First-principles data

A (100) slab of YSc2N3 (P21/m, monoclinic) (11.3 Å film) was studied in mTASK, where its ionization potential equals 2.05 eV.
Within HISS, mercury replacing gallium in Mn2Zn5Ga (Pbam, orthorhombic) (1 in 4) is found to have a density of states within about 0.4 eV of the Fermi level of 0.289 states/eV per atom, a spin polarisation near the Fermi level of -33.72 %, a net spin moment of the cell of 28.44 μB and a largest spin moment on one atom of 4.061 μB.
A (010) slab of In4AlP4Sb (Imm2, orthorhombic) (8.4 Å film) was studied in HSE06, where its surface energy equals 0.61 J/m².
Within r2SCAN, the (110) surface of MgSc2Ir (Fm-3m) (9.4 Å film) is found to have a mean distance to the nearest neighbour of 2.778 Å, a distance between the film's outermost nuclei of 8.445 Å and a shortest distance between two atoms of 2.595 Å.
Within GW (G0W0 from r2SCAN), Zr4SeS7 (R3m) is found to have a computed band gap of 1.25 eV.
HgTeCl (P-1, triclinic) was studied in LDA, where its mean electron effective mass equals 0.17 electron masses.
A freestanding sheet of AuPS2 (Pm, monoclinic) (2 layers) was studied in HSE06+D3 (remark: doubtful), where its ionization potential equals 5.13 eV.
A freestanding sheet of HfTeHI (R3m, rhombohedral) (1 layer) was studied in rVV10, where its computed smallest direct gap equals 1.944 eV.
Within HSE06+D3(BJ), silver replacing copper (site 2 of 2) in Cu2SnCl6 (R3, rhombohedral) (1 in 8) (remark: doubtful) is found to have a computed widest gap near the Fermi level of 2.260 eV.
Within BEEF-vdW, Rh is found to have a density of states within about 0.4 eV of the Fermi level of 1.577 states/eV per atom.
Within PBEsol, Hf4Zr3Ti3Rh2 (R-3m, rhombohedral) is found to have a density of states within about 0.4 eV of the Fermi level of 1.126 states/eV per atom.
Within HSE12s, a (110) slab of PtCu2Al (F-43m, cubic) (6.3 Å film) is found to have a computed band gap of 0.00 eV.
Within PBEsol, PbBrI (P-62m, hexagonal) is found to have a density of 7.391 g/cm³, a mean distance to the nearest neighbour of 3.217 Å, a lattice constant a of 8.258 Å, a lattice constant c of 4.724 Å and a mean distance from Pb to its 9 nearest neighbours of 3.302 Å.
Ta7Ir6 (R-3m, rhombohedral) was studied in PET-OMat-S (machine-learned potential), where its shear modulus (Hill average) equals 123.0 GPa, its Young's modulus (Hill average) equals 318.9 GPa, its elastic constant C11 equals 460.1 GPa, its elastic constant C12 equals 169.6 GPa, its elastic constant C13 equals 152.5 GPa and its elastic constant C33 equals 481.1 GPa.
Within PBEsol, strontium replacing rubidium in Rb2Ag2HfS4 (C222, orthorhombic) (1 in 8) is found to have a computed widest gap near the Fermi level of 1.690 eV and a computed gap between filled and empty levels of 0.000 eV.
A (110) slab of TiTaNbIr (F-43m, cubic) (8.9 Å film) was studied in MS-B86bl, where its work function equals 4.31 eV.
The (10-10) surface of Ru5Rh (R32) (6.7 Å film) was studied in r2SCAN, where its work function equals 4.48 eV.
MnCu2Al Heusler alloy (Fm-3m) was studied in PBEsol, where its net magnetic moment equals 0.85 μB per atom. When it is measured, the saturation moment per atom is 1 μB (Heusler).
BaScAuSe3 (P21/m) was studied in HSE06, where its computed band gap equals 1.05 eV.
Within SOGGA, a neutral nickel antisite on the aluminum site in NiAgAl2 (P4/mmm, tetragonal) (32-atom cell) is found to have a density of states within about 0.4 eV of the Fermi level of 0.337 states/eV per atom.
The (110) surface of MgTiIrGa (F-43m) (19.7 Å film) was studied in MACE-MPA-0+D3(BJ) (machine-learned potential), where its surface energy equals 2.08 J/m².
Within LDA, ZrP2O6F2 (P-3m1, trigonal) is found to have a computed band gap of 4.20 eV.
Titanium replacing indium (site 3 of 7) in In7AlP2Sb6 (Pm, monoclinic) (1 in 14) was studied in AM05, where its net spin moment of the cell equals 0.926 μB and its largest spin moment on one atom equals 0.953 μB.
Within r2SCAN, SrAl2Po4 (I422, tetragonal) is found to have a volume of 36.5 Å³ per atom.